compound & symmetry & system & functional & remark & result \\
\hline
GeS2 & Ibam & on the lattice of SiS2 & r2SCAN+D3(BJ) & - & lowest zone-center optical phonon frequency (negative if imaginary) 93.10 cm⁻¹ \\
BiK$_2$Rb & Fm$\bar{3}$m & - & r2SCAN & - & lowest zone-center optical phonon frequency (negative if imaginary) 48.16 cm⁻¹ \\
Li$_2$Nb$_5$O$_{16}$Ta & P1 & - & r2SCAN & - & lowest zone-center optical phonon frequency (negative if imaginary) 67.21 cm⁻¹; ⟨ε$_∞$⟩ 5.133; long-wavelength index of refraction (isotropic average) 2.266 \\
AsScSeZn & R3m & - & PBEsol & - & lowest zone-center optical phonon frequency (negative if imaginary) 35.77 cm⁻¹ \\
FPdS$_2$ & C222$_1$ & - & SevenNet-0 (machine-learned potential) & - & lowest zone-center optical phonon frequency (negative if imaginary) -74.78 cm⁻¹ \\
LuN$_2$V & P6$_3$/mmc & cell parameters taken from LuNbN$_2$ & PET-MAD-S 1.6 (machine-learned potential) & - & lowest zone-center optical phonon frequency (negative if imaginary) 67.85 cm⁻¹ \\
CdCsNaO$_2$ & C2/m & - & PBEsol & - & lowest zone-center optical phonon frequency (negative if imaginary) 32.14 cm⁻¹; ⟨ε$_∞$⟩ 4.253; long-wavelength index of refraction (isotropic average) 2.062 \\
O$_4$Pb$_3$ & P2$_1$/c & - & rVV10 & - & lowest zone-center optical phonon frequency (negative if imaginary) 47.26 cm⁻¹ \\
NbTi2InB & P4/mmm & - & HSE06 & - & lowest zone-center optical phonon frequency (negative if imaginary) 131.0 cm⁻¹ \\
NbTa$_2$W$_2$ & I4mm & - & PBEsol & - & lowest zone-center optical phonon frequency (negative if imaginary) 80.86 cm⁻¹; e-ph resistivity at 300 K (I ∥ ab) 7.725 micro-ohm cm; phonon resistivity ρ$_{ph}$ parallel to c at T = 300 K 11.46 micro-ohm cm; total EPC strength λ 0.498; electronic mean free path at T = 300 K 8.482 nm \\
Br$_2$Cl$_4$Cs$_2$Se & I4/mmm & - & r2SCAN & - & lowest zone-center optical phonon frequency (negative if imaginary) 41.20 cm⁻¹; ⟨ε$_∞$⟩ 3.465; long-wavelength index of refraction (isotropic average) 1.861; birefringence n$_∥$ − n$_⊥$ relative to the optic axis 0.104 \\
BaO$_8$Si$_2$Sr$_2$Zn & P$\bar{3}$m1 & -2.25% biaxial (11$\bar{2}$0) strain at constant perpendicular cell length & r2SCAN & - & lowest zone-center optical phonon frequency (negative if imaginary) 56.24 cm⁻¹; ⟨ε$_∞$⟩ 3.303; long-wavelength index of refraction (isotropic average) 1.817 \\
Au$_2$Pd$_3$Zr & Cmmm & - & EAM (force field) & - & lowest zone-center optical phonon frequency (negative if imaginary) 77.81 cm⁻¹ \\
MgSSe$_4$Zn$_4$ & I$\bar{4}$m2 & uniaxial strain ε = +2% along [001] & SevenNet-l3i5 (machine-learned potential) & - & lowest zone-center optical phonon frequency (negative if imaginary) 43.68 cm⁻¹ \\
L12 AgPt$_3$ & Pm$\bar{3}$m & +2% axial strain along [110] at fixed cross-section & PBEsol & - & lowest zone-center optical phonon frequency (negative if imaginary) 115.4 cm⁻¹ \\
YMnCo4 & F-43m & - & PBEsol & - & lowest zone-center optical phonon frequency (negative if imaginary) 140.7 cm⁻¹ \\
S$_2$Zr & Pbca & - & PBEsol & - & lowest zone-center optical phonon frequency (negative if imaginary) 62.50 cm⁻¹ \\
NiSrZn$_2$ & R3m & - & PET-OMat-S (machine-learned potential) & - & lowest zone-center optical phonon frequency (negative if imaginary) 65.55 cm⁻¹ \\
AsCuO$_4$Pb & P$\bar{1}$ & +1.5% biaxial (001) strain at constant perpendicular cell length & r2SCAN & - & lowest zone-center optical phonon frequency (negative if imaginary) 45.88 cm⁻¹; ⟨ε$_∞$⟩ 4.189; long-wavelength index of refraction (isotropic average) 2.047 \\
GaNaSi & P6$_3$/mmc & - & PBEsol & - & lowest zone-center optical phonon frequency (negative if imaginary) 50.51 cm⁻¹ \\
Ba$_2$CdIn & Fm$\bar{3}$m & cell parameters taken from Ba$_2$ZnIn & PET-OMAD-S (machine-learned potential) & - & lowest zone-center optical phonon frequency (negative if imaginary) 49.82 cm⁻¹ \\
AuInPt$_2$ & P4/mmm & - & PBEsol & - & lowest zone-center optical phonon frequency (negative if imaginary) 90.48 cm⁻¹ \\
F$_2$O$_6$P$_2$Ti & P$\bar{3}$m1 & - & optB88-vdW & doubtful: it relaxed to a cell whose proportions differ from the given one's by over 8% & lowest zone-center optical phonon frequency (negative if imaginary) -64.13 cm⁻¹ \\
C40 Si$_2$V & P6$_2$22 & +2.25% shear, axes [11$\bar{2}$0] and [1$\bar{1}$00] & HSE12s & - & lowest zone-center optical phonon frequency (negative if imaginary) 165.7 cm⁻¹ \\
BaMg$_2$Zn$_2$ & Cmmm & - & r2SCAN & - & lowest zone-center optical phonon frequency (negative if imaginary) 55.35 cm⁻¹ \\
Ge$_3$N$_8$SiSn$_2$ & R3m & - & PBEsol & - & lowest zone-center optical phonon frequency (negative if imaginary) 115.8 cm⁻¹; ⟨ε$_∞$⟩ 7.201; average lattice thermal conductivity at 300 K 14.95 W/(m K); lattice thermal conductivity perpendicular to the c axis at 300 K 14.48 W/(m K); orientation-averaged phonon thermal conductivity at 300 K for isotopically pure material 15.38 W/(m K); long-wavelength index of refraction (isotropic average) 2.683 \\
Mg$_2$Nb$_2$S$_7$ & C2/m & - & r2SCAN & - & lowest zone-center optical phonon frequency (negative if imaginary) -107.7 cm⁻¹ \\
Hf2In2N & R-3m & at 4 GPa & PET-OMAD-S (machine-learned potential) & - & lowest zone-center optical phonon frequency (negative if imaginary) 66.61 cm⁻¹ \\
BaK$_2$Mo$_2$O$_8$ & R$\bar{3}$m & uniaxial strain ε = -1% along [1$\bar{1}$00] & r2SCAN & - & lowest zone-center optical phonon frequency (negative if imaginary) -27.73 cm⁻¹; ⟨ε$_∞$⟩ 2.948; long-wavelength index of refraction (isotropic average) 1.717 \\
C$_5$Ta$_6$ & C2/m & +2% biaxial (001) strain at constant perpendicular cell length & SevenNet-l3i5 (machine-learned potential) & - & lowest zone-center optical phonon frequency (negative if imaginary) 79.16 cm⁻¹ \\
Sr2In2O5 & I-42m & - & r2SCAN+D4 & - & lowest zone-center optical phonon frequency (negative if imaginary) 129.7 cm⁻¹; ⟨ε$_∞$⟩ 3.892; long-wavelength index of refraction (isotropic average) 1.973; birefringence n$_∥$ − n$_⊥$ relative to the optic axis 0.036 \\
Rb2PbF2Cl2 & I4/mmm & on the lattice of Cs2PbF2Cl2 & PBEsol & - & lowest zone-center optical phonon frequency (negative if imaginary) -38.65 cm⁻¹ \\